formula & space group & functional & formation energy [eV atom⁻¹] \\
\hline
Au$_2$AgIn$_3$Sn$_6$ & Cm & MACE-MPA-0 (machine-learned potential) & 0.0 \\
Ge4S4SeTe3 & R3m & PET-MAD-S 1.6 (machine-learned potential) & -0.1 \\
SbAl$_5$P$_3$As$_3$ & Cm & PET-MAD-S 1.6 (machine-learned potential) & -0.4 \\
La$_2$ScNb & Pmm2 & PBE & 0.4 \\